Calculated properties

DFT-PBE predicts that orthorhombic BiZnCu₆ in Pmm2 (under biaxial strain of +1% in the (010) plane) has a volume of 14.6 Å³/atom.
DFT-r2SCAN gives monoclinic GaInYN₃ in C2/m (in the unit cell of YInAlN₃) a hole mass (harmonic mean over directions) of 0.659 m_e.
DFT (LDA) gives α-elemental tin in Fd3̄m (biaxially strained by +1% in the (111) plane, cell otherwise fixed) a density of states within about 0.2 eV of the Fermi level of 0.074 states/eV per atom, an energy relative to the unstrained cell of 2.074 meV/atom and a mean in-plane stress, positive in tension of 0.994 GPa.
MACE-MPA-0 (machine-learned potential) gives orthorhombic Pt₅Co₄Fe₃ in Pmmm a volume of 13.4 Å³/atom.
LAK gives orthorhombic NbWO₄ in Cmmm (remark: doubtful: it includes the strain energy of another functional's geometry) an energy of formation of -2.33 eV/atom.
DFT-PBE predicts that monoclinic Hf₃ZrSi₄ in Pm (under biaxial strain of -1.2% in the (001) plane) has a volume of 17.1 Å³/atom.
DFT-r2SCAN predicts that tetragonal scandium orthoniobate in P4̄m2 (remark: doubtful) has a mean electron mass of 0.67 m_e.
DFT-PBE predicts that cubic SnTiBa₂O₆ in Fm3̄m (under biaxial strain of +2.25% in the (110) plane) has a density of 6.277 g/cm³, a mean distance to the nearest neighbour of 2.194 Å, a shortest distance from Ti to its first shell of neighbours of 2.003 Å, a longest distance from Ti to its first shell of neighbours of 2.044 Å and a strain normal to the (110) plane of -1.307 %.
DFT-PBE gives trigonal Cr₄VHf in P3̄m1 a volume of 13.7 Å³/atom.
DFT-r2SCAN gives forsterite (Mg2SiO4) in Pnma (+1.6% uniaxial strain along [100], other dimensions held) a hole mass (harmonic mean over directions) of 2.220 m_e, an energy relative to the unstrained cell of 1.415 meV/atom and a uniaxial stress, positive in tension of 3.213 GPa.
DFT-PBE predicts that Pt3Cd3SnSb in Pm (+2% biaxial strain in the (100) plane) has a volume of 21.7 Å³/atom.
DFT-r2SCAN gives rhombohedral HfPdO₃ in R3̄ (remark: doubtful: it includes the strain energy of another functional's geometry) an energy of formation of -2.06 eV/atom.
PET-OMat-S (machine-learned potential) gives TaHf2NbC4 in Pmmm a volume of 12.7 Å³/atom.
DFT-PBE predicts that Co4Al3Fe in P4/mmm (+1% biaxial strain in the (100) plane) has a density of states within about 0.2 eV of the Fermi level of 0.375 states/eV per atom, a spin polarisation near the Fermi level of 50.87 %, a largest spin moment on one atom of 2.795 μB, an energy relative to the unstrained cell of 1.502 meV/atom and a mean in-plane stress, positive in tension of 2.301 GPa.
HSE06@PBE predicts that tetragonal strontium magnesium tungstate has a calculated smallest direct gap of 4.820 eV. In experiments on Sr2MgWO6 (I4/m), the optical gap is 3.6 eV (onset of absorption, approximate).
GFN1-xTB (tight binding) predicts that W4S3Se4Te in Cm (remark: doubtful: it relaxed to a cell whose proportions differ from the given one's by over 8%) has a mean electron mass of 0.63 m_e.